compound  symmetry  case  functional  remark  result
wurtzite zinc(II) oxide  -  Mg–vacancy complex (Mg_Zn–Vac_O), net spin 0 μB at charge +2 and 1 μB at charge +1  DD-r2SCAN  one charge is never the lowest (negative U); the pair isn't bound at some charges; from an extrapolated curve; such barriers missed their lab check, and real ones can be far lower  classical barrier to electron trapping by the defect in charge state +2, from configuration-coordinate curves 0.01 eV; non-radiative electron-capture barrier by Marcus theory, starting from charge state +2 0.03 eV; Marcus activation energy for hole capture by the defect in charge state +1 0.38 eV
silicon-I  -  Ir substitutional (Ir_Si), net spin 0 μB at charge +1 and 1 μB at charge 0  HSE06 hybrid DFT  from an extrapolated curve; such barriers missed their lab check, and real ones can be far lower  classical barrier to electron trapping by the defect in charge state +1, from configuration-coordinate curves 0.27 eV
anatase titania  -  Co-for-Ti substitution (Co_Ti), net spin 2 μB at charge +1 and 1 μB at charge 0  DD-r2SCAN  the same atoms are lower as another defect; a lower electronic state was found; the carrier changes its orbital on the way; from an extrapolated curve; such barriers missed their lab check, and real ones can be far lower  classical barrier to electron trapping by the defect in charge state +1, from configuration-coordinate curves 0.69 eV
zinc-blende GaAs  F-43m  interstitial As, net spin 0 μB at charge +1 and 1 μB at charge 0, in a metastable form at charge +1  HSE06 hybrid DFT  such barriers missed their lab check, and real ones can be far lower  classical barrier to electron trapping by the defect in charge state +1, from configuration-coordinate curves 1.35 eV; non-radiative electron-capture barrier by Marcus theory, starting from charge state +1 0.93 eV; classical barrier to hole trapping by the defect in charge state 0, from configuration-coordinate curves 0.06 eV; Marcus activation energy for hole capture by the defect in charge state 0 0.05 eV
monoclinic zirconium dioxide  -  Se-for-O substitution (Se_O), on the O site with 4 Zr neighbours at a mean 2.21 Å, net spin 0 μB at charge +4 and 1 μB at charge +3, in a metastable form at charge +3  r2SCAN meta-GGA  it has rearranged away from the named sites; one charge is never the lowest (negative U); the carrier changes its orbital on the way; from an extrapolated curve; such barriers missed their lab check, and real ones can be far lower  classical barrier to electron trapping by the defect in charge state +4, from configuration-coordinate curves 0.04 eV
c-indium(III) oxide  -  Os-for-In substitution (Os_In), on the In site with 6 O neighbours at a mean 2.18 Å, net spin 3 μB at charge +2 and 2 μB at charge +1  HISS  such barriers missed their lab check, and real ones can be far lower  classical barrier to electron trapping by the defect in charge state +2, from configuration-coordinate curves 0.01 eV; non-radiative electron-capture barrier by Marcus theory, starting from charge state +2 0.01 eV
HZO  Pc  Si–vacancy complex (Si_Hf–Vac_O), on the O site with 2 Hf + 1 Zr neighbours at a mean 2.11 Å, net spin 1 μB at charge -1 and 0 μB at charge -2  DD-r2SCAN  it has rearranged away from the named sites; a lower electronic state was found; such barriers missed their lab check, and real ones can be far lower  classical barrier to electron trapping by the defect in charge state -1, from configuration-coordinate curves 0.01 eV; non-radiative electron-capture barrier by Marcus theory, starting from charge state -1 0.00 eV
beta-silicon nitride  -  Ge–Ge complex (Ge_Si–Ge_Si), net spin 1 μB at charge -1 and 0 μB at charge -2, in a metastable form at charge -1  HISS  it has rearranged away from the named sites; one charge is never the lowest (negative U); such barriers missed their lab check, and real ones can be far lower  classical barrier to electron trapping by the defect in charge state -1, from configuration-coordinate curves 0.14 eV; non-radiative electron-capture barrier by Marcus theory, starting from charge state -1 0.28 eV; Marcus activation energy for hole capture by the defect in charge state -2 0.94 eV
tetragonal STO  I4/mcm  Co-for-Ti substitution (Co_Ti), net spin 4 μB at charge -1 and 3 μB at charge -2  r2SCAN meta-GGA  the spin is unsure; a lower electronic state was found; a real capture probably passes through an excited state; depends on the cell's size; may include a distortion of the host itself; from an extrapolated curve; such barriers missed their lab check, and real ones can be far lower  classical barrier to hole trapping by the defect in charge state -2, from configuration-coordinate curves 0.20 eV
4H-silicon carbide  -  Al–F complex (Al_Si–Fᵢ), on the hexagonal site of Si, net spin 0 μB at charge 0 and 1 μB at charge -1, in a metastable form at charge 0  HISS  one charge is never the lowest (negative U); the carrier changes its orbital on the way; one vibration describes it poorly; from an extrapolated curve; such barriers missed their lab check, and real ones can be far lower  classical barrier to electron trapping by the defect in charge state 0, from configuration-coordinate curves 1.27 eV
wurtzite gallium(III) nitride  P6₃mc  vacancy–F complex (Vac_Ga–Fᵢ), net spin 1 μB at charge -1 and 0 μB at charge -2  HISS  from an extrapolated curve; such barriers missed their lab check, and real ones can be far lower  classical barrier to hole trapping by the defect in charge state -2, from configuration-coordinate curves 1.10 eV
wurtzite AlN  P63mc  Re on Al's site, net spin 0 μB at charge +4 and 1 μB at charge +3  HSE06 hybrid DFT  an unsure charge correction; such barriers missed their lab check, and real ones can be far lower  classical barrier to hole trapping by the defect in charge state +3, from configuration-coordinate curves 0.14 eV; Marcus activation energy for hole capture by the defect in charge state +3 0.14 eV